Q: What does r²SCAN give for CoGa2S4 (I-42m)?
A: The hole effective mass in the ab plane is 4.3 mₑ and the effective mass of holes in the c direction is 2.8 mₑ.

Q: What does r²SCAN give for La(SeO3)F (P21/c)?
A: The mh* (4° from c*) is 2.8 mₑ, the effective hole mass parallel to b is 8.4 mₑ and the hole effective mass at 4° from the a axis is 8.8 mₑ.

Q: What does r2SCAN+rVV10 give for Ba3Sn2P4 (P21/c)?
A: The hole effective mass at 18° from the a axis is 1.1 mₑ, the effective hole mass parallel to b is 1.5 mₑ and the mh* (18° from c*) is 2.2 mₑ.

Q: What does r2SCAN+rVV10 give for Sn3TeS8 (R-3m)?
A: The hole effective mass in the ab plane is 0.64 mₑ and the effective mass of holes in the c direction is 2.9 mₑ.

Task: estimate the r2SCAN+rVV10 result for Sr2LaPaP4 (P2/m).
Answer: hole effective mass at 19° from the a* axis 0.28 mₑ, effective hole mass parallel to b 0.76 mₑ and valence-band hole effective mass at an angle of 19° to c 1.3 mₑ

Q: What does r2SCAN+rVV10 give for In3SbSe6 (P21/m)?
A: The effective hole mass parallel to b is 0.49 mₑ, the hole effective mass at 8° from the a* axis is 0.81 mₑ and the valence-band hole effective mass at an angle of 8° to c is 1.7 mₑ.

Q: What does r2SCAN+rVV10 give for FrRb3S2 (P-4m2)?
A: The hole effective mass in the ab plane is 3.1 mₑ and the effective mass of holes in the c direction is 1.7 mₑ.

Task: estimate the r2SCAN+rVV10 result for SrHfBr6 (C2/m).
Answer: valence-band hole effective mass at an angle of 3° to c 3.1 mₑ, effective hole mass parallel to b 3.6 mₑ and hole effective mass at 3° from the a* axis 6.2 mₑ

Q: What does r2SCAN+rVV10 give for C14H8Br2F2O2 (P21/c)?
A: The a-axis hole mass mh,a is 7.2 mₑ, the effective mass of holes along c* is 16 mₑ and the effective hole mass parallel to b is 33 mₑ.

Q: What does r²SCAN give for Li7SbO6 (R3)?
A: The hole effective mass in the ab plane is 14 mₑ and the effective mass of holes in the c direction is 13 mₑ.

Task: estimate the r2SCAN+U result for Na3Ag3MnCl8 (R-3m).
Answer: hole effective mass in the ab plane 3.8 mₑ and effective mass of holes in the c direction 8.6 mₑ

Q: What does r²SCAN give for BaLaNpO6 (P-31c)?
A: The hole effective mass in the ab plane is 3.6 mₑ and the effective mass of holes in the c direction is 2.1 mₑ.

Q: What does r2SCAN+rVV10 give for C6H2F4 (P21/c)?
A: The a-axis hole mass mh,a is 1.5 mₑ, the effective mass of holes along c* is 24 mₑ and the effective hole mass parallel to b is 31 mₑ.

Q: What does r²SCAN give for FrCuF4 (P4/mbm)?
A: The hole effective mass in the ab plane is 2.2 mₑ and the effective mass of holes in the c direction is 5.2 mₑ.

Task: estimate the r²SCAN result for RbZn4P3 (P4/mmm).
Answer: hole effective mass in the ab plane 0.45 mₑ and effective mass of holes in the c direction 11 mₑ

Task: estimate the r2SCAN+rVV10 result for KSr2SbCl8 (P2/m).
Answer: mh* (5° from c*) 1.1 mₑ, hole effective mass at 5° from the a axis 1.7 mₑ and effective hole mass parallel to b 15 mₑ

Task: estimate the r2SCAN+rVV10 result for Tb3NTe3 (P21/c).
Answer: hole mass along an axis tilted 11° from [101] 0.23 mₑ, hole mass along an axis tilted 7° from [10−1] 0.76 mₑ and effective hole mass parallel to b 1.0 mₑ

Task: estimate the r²SCAN result for CaCuSF (P4/nmm).
Answer: hole effective mass in the ab plane 1.0 mₑ

Task: estimate the r2SCAN+rVV10 result for magnesium thiochromite (P-3m1).
Answer: hole effective mass in the ab plane 1.5 mₑ and effective mass of holes in the c direction 2.8 mₑ

Q: What does r2SCAN+rVV10 give for MgGaBr3 (Pnma)?
A: The a-axis hole mass mh,a is 0.92 mₑ, the effective hole mass parallel to b is 1.5 mₑ and the effective mass of holes in the c direction is 4.7 mₑ.

Task: estimate the r²SCAN result for beryllium diphosphide (P21/c).
Answer: effective mass of holes in the c direction 0.21 mₑ, hole effective mass perpendicular to the bc plane 0.66 mₑ and effective hole mass parallel to b 3.7 mₑ

Q: What does r2SCAN+rVV10 give for C6H10O6 (C2)?
A: The effective hole mass parallel to b is 1.5 mₑ and the hole effective mass at 4° from the a axis is 31 mₑ.

Task: estimate the r²SCAN result for SrCa2CuF8 (P-1).
Answer: a-axis hole mass mh,a 5.8 mₑ and hole mass mh at 6° off the b-axis 49 mₑ

Task: estimate the r2SCAN+rVV10 result for FrTl2Cl3 (I4/mmm).
Answer: hole effective mass in the ab plane 0.75 mₑ and effective mass of holes in the c direction 2.2 mₑ